| Crystal | Space group | Case | Method | Remark | Result |
|---|---|---|---|---|---|
| Pt₂TiS₆ | R3̄ | under an applied pressure of 3 GPa | r2SCAN+D3(BJ) | - | me* 1.07 mₑ |
| Pd₄RuFe₃Sc₈ | I4/mmm | under an applied pressure of 9 GPa | PET-MAD-S 1.6 (machine-learned potential) | - | V/N 15 Å3/atom |
| LaRuGe | P4/nmm | - | r2SCAN+rVV10 | - | E_f -0.7 eV/atom |
| VTaMoIr | F-43m | - | r2SCAN meta-GGA | - | calculated VBM–CBM gap 0.0 eV |
| monoclinic ferrocene (C₁₀H₁₀Fe) | - | under an applied pressure of 3 GPa | rVV10 | doubtful | hole conductivity effective mass (directional harmonic mean) 8.119 mₑ |
| InZn₆SrBa | P3̄m1 | ordering with P3̄m1 symmetry, 100% of pairs unlike | PET-OMat-S (machine-learned potential) | - | shear sound speed (polycrystalline) 1.279 km s⁻¹; θD from the mean sound velocity 151.1 K |
| CuCo₂Zr₃ | P4/mmm | (001)-plane biaxial strain: -0.5% | EAM (force field) | - | strain-induced change in total energy 0.271 meV per atom; avg. in-plane stress (+ = tension) -0.447 GPa |
| Co₈WTiTa₂ | P4̄m2 | - | r2SCAN meta-GGA | - | E_f -0.1 eV/atom |
| Al₃Co₄Si | P4/mmm | - | r2SCAN meta-GGA | - | minimum optical phonon frequency ω_min at the Γ point (imaginary modes negative) -56.80 cm⁻¹ |
| Ga₂CuTe₄ | C2 | - | MACE-MPA-0 (machine-learned potential) | - | V/N 31 Å3/atom |
| SnAu₂Mn | Fm3̄m | - | PBEsol+DMFT | - | largest screened d-shell local moment in the paramagnetic phase 3.847 Bohr magnetons; largest instantaneous d-shell magnetic moment 3.921 Bohr magnetons |
| MoCdN₂ | P6₃mc | - | DFT-LDA | - | calculated VBM–CBM gap 0.0 eV |